Task: estimate the r2SCAN result for polar Pca2₁ Hf$_{0.5}$Zr$_{0.5}$O$_2$ containing Nd on 12.5% of cation sites together with compensating O-site vacancies on 3.12% of O sites (0 GPa, Hf$_{14}$Zr$_{14}$Nd$_4$O$_{62}$ quasirandom supercell, single configuration).
Answer: mean static permittivity (at fixed strain) 25.2, static permittivity along the long axis a (at fixed strain) 21.6, static permittivity along b (at fixed strain) 25.8 and static permittivity along the polar axis c (at fixed strain) 28.3

Task: estimate the PBEsol result for tetragonal P42/nmc HfO$_2$ with Ba substituting 3.12% of the cation sites and charge-compensating vacancies on 1.56% of the O sites (+1% biaxial strain relative to the polar phase's (111) plane, lowest-energy orientation for this phase, one Hf$_{31}$BaO$_{63}$ SQS cell) (remark: the same calculation in r2SCAN+rVV10 missed its lab check; the tetragonal cell is distorted, and is tetragonal only on average).
Answer: mean static permittivity (at fixed strain) 34.0, static permittivity normal to the film (at fixed strain, with its fourfold axis at about 55° to the film's normal) 28.6, lowest principal static permittivity (at fixed strain) 28.0, middle principal static permittivity (at fixed strain) 30.2 and highest principal static permittivity (at fixed strain) 44.0

Task: estimate the PBEsol result for polar orthorhombic Hf$_{0.5}$Zr$_{0.5}$O$_2$ (space group Pca2₁) ((101) film, -2% biaxial strain, one Hf$_{16}$Zr$_{16}$O$_{64}$ SQS) (remark: not checked against measurements).
Answer: mean static permittivity (at fixed strain) 23.0, static permittivity normal to the film (at fixed strain) 23.7, mean optical permittivity 5.34, static permittivity along the long axis a (at fixed strain) 20.7, static permittivity along b (at fixed strain) 24.1 and static permittivity along the polar axis c (at fixed strain) 24.3

Task: estimate the r2SCAN result for Sc-Ta co-doped m-HfO$_2$ (P21/c), 3.12 cat% Sc and 3.12 cat% Ta (0 GPa, Hf$_{30}$ScTaO$_{64}$ quasirandom supercell, single configuration).
Answer: mean static permittivity (at fixed strain) 17.9, lowest principal static permittivity (at fixed strain) 14.7, middle principal static permittivity (at fixed strain) 18.6 and highest principal static permittivity (at fixed strain) 20.4

Task: estimate the r2SCAN+rVV10 result for erbium-doped HfO$_2$, monoclinic P21/c polymorph, 6.25% cation-site substitution, 1.56% of O sites vacant as compensation (-2% biaxial strain relative to the polar phase's (001) plane, lowest-energy orientation for this phase, one Hf$_{30}$Er$_2$O$_{63}$ SQS cell) (remark: not checked against measurements).
Answer: mean static permittivity (at fixed strain) 16.2, static permittivity normal to the film (at fixed strain, with its long axis along the film's normal and its twofold axis in the film's plane) 14.3, mean optical permittivity 4.55, lowest principal static permittivity (at fixed strain) 14.0, middle principal static permittivity (at fixed strain) 17.0 and highest principal static permittivity (at fixed strain) 17.7

Task: estimate the PBEsol result for polar Pca2₁ ZrO$_2$ containing Ni on 6.25% of cation sites together with compensating O-site vacancies on 3.12% of O sites (0 GPa, Zr$_{30}$Ni$_2$O$_{62}$ quasirandom supercell, single configuration).
Answer: mean static permittivity (at fixed strain) 27.2, static permittivity along the long axis a (at fixed strain) 22.1, static permittivity along b (at fixed strain) 27.5 and static permittivity along the polar axis c (at fixed strain) 31.9

Q: What does r2SCAN+rVV10 with PBEsol's Born charges and ε∞ give for a rutile TiO$_2$/SiO$_2$ (001) superlattice (alternating 2 and 1 cation planes, relaxed to zero stress, space group P21/c, ideal rutile axes with a ≤ b, single-domain response at constant strain and 0 K) (remark: this method missed its lab check; undoped rutile TiO2 comes out much too soft)?
A: The mean static permittivity is 59.0, the static permittivity normal to the layers is 52.7, the static permittivity along a is 61.5, the static permittivity along b is 62.8 and the static permittivity along c is 52.7.

Q: What does r2SCAN+rVV10 give for strontium-doped HfO$_2$, monoclinic P21/c polymorph, 3.12% cation-site substitution, 1.56% of O sites vacant as compensation (+2% biaxial strain relative to the polar phase's (111) plane, lowest-energy orientation for this phase, one Hf$_{31}$SrO$_{63}$ SQS cell) (remark: not checked against measurements)?
A: The mean static permittivity (at fixed strain) is 18.4, the static permittivity normal to the film (at fixed strain, with its long axis at about 55° to the film's normal, its twofold axis at about 55° to the film's normal and the normal within its obtuse angle) is 19.5, the mean optical permittivity is 4.66, the lowest principal static permittivity (at fixed strain) is 15.6, the middle principal static permittivity (at fixed strain) is 19.5 and the highest principal static permittivity (at fixed strain) is 20.0.

Q: What does r2SCAN+rVV10 give for tetragonal P42/nmc ZrO$_2$ with Al substituting 6.25% of the cation sites and charge-compensating vacancies on 1.56% of the O sites (-2% biaxial strain relative to the polar phase's (001) plane, lowest-energy orientation for this phase, one Zr$_{30}$Al$_2$O$_{63}$ SQS cell) (remark: this method missed its lab check)?
A: The mean static permittivity (at fixed strain) is 33.9, the static permittivity normal to the film (at fixed strain, with its fourfold axis in the film's plane) is 43.3, the lowest principal static permittivity (at fixed strain) is 19.4, the middle principal static permittivity (at fixed strain) is 38.8 and the highest principal static permittivity (at fixed strain) is 43.7.

Task: estimate the LDA result for Ge-doped polar orthorhombic Hf$_{0.25}$Zr$_{0.75}$O$_2$ (Pca2₁) with Ge on 3.12% of cation sites (0 GPa, Zr$_{24}$Hf$_7$GeO$_{64}$ quasirandom supercell, single configuration).
Answer: mean static permittivity (at fixed strain) 24.0, static permittivity along the long axis a (at fixed strain) 20.5, static permittivity along b (at fixed strain) 26.2 and static permittivity along the polar axis c (at fixed strain) 25.3

Q: What does LDA give for t-HfO$_2$ (space group P42/nmc) co-doped with 12.5% La and 6.25% Ge on cation sites plus 3.12% compensating V_O per O site (0 GPa, Hf$_{26}$La$_4$Ge$_2$O$_{62}$ quasirandom supercell, single configuration) (remark: the same calculation in r2SCAN+rVV10 missed its lab check; the tetragonal cell is distorted, and is tetragonal only on average)?
A: The mean static permittivity (at fixed strain) is 27.2, the lowest principal static permittivity (at fixed strain) is 22.9, the middle principal static permittivity (at fixed strain) is 26.9 and the highest principal static permittivity (at fixed strain) is 31.6.

Q: What does LDA give for anatase TiO2 with 1 Sn for Ti in 16 formula units (stress-free, space group P-4m2, the ideal anatase cell's axes a ≤ b, single domain at 0 K and fixed strain) (remark: the same calculation in r2SCAN+rVV10 missed its lab check)?
A: The mean static permittivity is 42.5, the static permittivity along a is 51.0, the static permittivity along b is 51.0 and the static permittivity along c is 25.4.

Q: What does r2SCAN+rVV10 give for polar Pca2₁ ZrO$_2$ containing Be on 3.12% of cation sites together with compensating O-site vacancies on 1.56% of O sites ((111) film, 0% biaxial strain, one Zr$_{31}$BeO$_{63}$ SQS) (remark: not checked against measurements)?
A: The mean static permittivity (at fixed strain) is 25.4, the static permittivity normal to the film (at fixed strain) is 27.2, the mean optical permittivity is 4.97, the static permittivity along the long axis a (at fixed strain) is 21.2, the static permittivity along b (at fixed strain) is 26.7 and the static permittivity along the polar axis c (at fixed strain) is 28.4.

Q: What does LDA give for m-phase HfO$_2$ (P21/c), uncompensated V_O site fraction 1.56% (Hf$_{32}$O$_{63}$ supercell in its lowest-energy orientation, clamped to the 0% biaxially strained (111) plane of the polar phase) (remark: not checked against measurements; the monoclinic phase is strongly distorted)?
A: The mean static permittivity (at fixed strain) is 22.1, the static permittivity normal to the film (at fixed strain, with its long axis at about 55° to the film's normal, its twofold axis at about 55° to the film's normal and the normal within its acute angle) is 19.4, the mean optical permittivity is 5.14, the lowest principal static permittivity (at fixed strain) is 15.2, the middle principal static permittivity (at fixed strain) is 21.0 and the highest principal static permittivity (at fixed strain) is 30.2.

Task: estimate the r2SCAN result for t-HfO$_2$ (space group P42/nmc) with 75% Zr placed in adjacent cation planes in turn, the planes perpendicular to c of the polar phase (Zr$_{24}$Hf$_8$O$_{64}$ supercell, cell shape and volume relaxed to zero stress) (remark: the same calculation in r2SCAN+rVV10 missed its lab check).
Answer: mean static permittivity (at fixed strain) 65.8, lowest principal static permittivity (at fixed strain) 17.8, middle principal static permittivity (at fixed strain) 87.4 and highest principal static permittivity (at fixed strain) 92.1

Task: estimate the PBEsol result for CaTiO$_3$ crystallized in a perovskite lattice ((001) film at +3% biaxial strain, space group Pmn21, pseudocubic axes a ≤ b, single domain at 0 K and fixed strain) (remark: the same calculation in r2SCAN+rVV10 missed its lab check; the cell is polar, so this may be a frozen ferroelectric's response; r2SCAN+rVV10 overestimates undoped CaTiO3's permittivity).
Answer: mean static permittivity 48.0, static permittivity normal to the film 58.9, static permittivity along a 42.6, static permittivity along b 42.6 and static permittivity along c 58.9

Task: estimate the r2SCAN result for polar Pca2₁ ZrO$_2$ containing Sr on 6.25% of cation sites together with compensating O-site vacancies on 3.12% of O sites ((001) film, 0% biaxial strain, one Zr$_{30}$Sr$_2$O$_{62}$ SQS) (remark: not checked against measurements).
Answer: mean static permittivity (at fixed strain) 26.6, static permittivity normal to the film (at fixed strain) 29.7, mean optical permittivity 4.90, static permittivity along the long axis a (at fixed strain) 23.2, static permittivity along b (at fixed strain) 26.7 and static permittivity along the polar axis c (at fixed strain) 29.7

Q: What does r2SCAN give for beryllium-doped HfO$_2$, monoclinic P21/c polymorph, 3.12% cation-site substitution, 1.56% of O sites vacant as compensation (0% biaxial strain relative to the polar phase's (111) plane, lowest-energy orientation for this phase, one Hf$_{31}$BeO$_{63}$ SQS cell) (remark: not checked against measurements; the monoclinic phase is strongly distorted)?
A: The mean static permittivity (at fixed strain) is 24.3, the static permittivity normal to the film (at fixed strain, with its long axis at about 55° to the film's normal, its twofold axis at about 55° to the film's normal and the normal within its acute angle) is 20.3, the mean optical permittivity is 4.45, the lowest principal static permittivity (at fixed strain) is 15.3, the middle principal static permittivity (at fixed strain) is 22.7 and the highest principal static permittivity (at fixed strain) is 34.8.

Q: What does r2SCAN give for monoclinic (P21/c) HfO2 with Be on 9.38% of the cation sites and compensating vacancies on 4.69% of the O sites (stress-free, one quasi-random Hf29Be3O61 cell)?
A: The mean static permittivity (at fixed strain) is 16.2, the lowest principal static permittivity (at fixed strain) is 14.3, the middle principal static permittivity (at fixed strain) is 16.8 and the highest principal static permittivity (at fixed strain) is 17.6.

Q: What does r2SCAN+rVV10 with PBEsol's Born charges and ε∞ give for TiO$_2$:Sn (rutile, 7 Sn_Ti in 8 f.u.) (one quasi-random cell, stress-free, space group Immm, the ideal rutile cell's axes a ≤ b, single domain at 0 K and fixed strain) (remark: this method missed its lab check; undoped rutile TiO2 comes out much too soft)?
A: The mean static permittivity is 16.0, the static permittivity along a is 17.1, the static permittivity along b is 17.1 and the static permittivity along c is 13.8.

Task: estimate the r2SCAN+rVV10 result for 12.5% Ce-substituted polar orthorhombic ZrO$_2$ (space group Pca21), clustered dopant configuration (Zr$_{28}$Ce$_4$O$_{64}$ supercell, cell shape and volume relaxed to zero stress).
Answer: mean static permittivity (at fixed strain) 28.1, static permittivity along the long axis a (at fixed strain) 23.4, static permittivity along b (at fixed strain) 29.2 and static permittivity along the polar axis c (at fixed strain) 31.7

Q: What does r2SCAN+rVV10 give for tetragonal P42/nmc HfO$_2$ with Gd substituting 12.5% of the cation sites and charge-compensating vacancies on 3.12% of the O sites (+2% biaxial strain relative to the polar phase's (001) plane, lowest-energy orientation for this phase, one Hf$_{28}$Gd$_4$O$_{62}$ SQS cell) (remark: this method missed its lab check; the tetragonal cell is distorted, and is tetragonal only on average)?
A: The mean static permittivity (at fixed strain) is 23.7, the static permittivity normal to the film (at fixed strain, with its fourfold axis in the film's plane) is 26.1, the lowest principal static permittivity (at fixed strain) is 18.6, the middle principal static permittivity (at fixed strain) is 24.9 and the highest principal static permittivity (at fixed strain) is 27.6.

Task: estimate the PBEsol result for CaHfO$_3$ crystallized in a perovskite lattice (0% biaxially strained (110) film, P$\bar{1}$ structure, pseudo-cubic axes a ≤ b, single-domain fixed-strain response at 0 K) (remark: not checked against measurements).
Answer: mean static permittivity 32.5, static permittivity normal to the film 36.9, static permittivity along a 45.6, static permittivity along b 26.2 and static permittivity along c 25.9

Q: What does r2SCAN+rVV10 with PBEsol's Born charges and ε∞ give for the rutile polymorph of TiO$_2$ ((101) film strained 25% of the way to the lattice of WO2, space group P1, the ideal rutile cell's axes, single domain at 0 K and fixed strain) (remark: this method missed its lab check; its symmetry isn't settled; undoped rutile TiO2 comes out much too soft)?
A: The mean static permittivity is 319, the static permittivity normal to the film is 326, the static permittivity along a is 223, the static permittivity along b is 259 and the static permittivity along c is 474.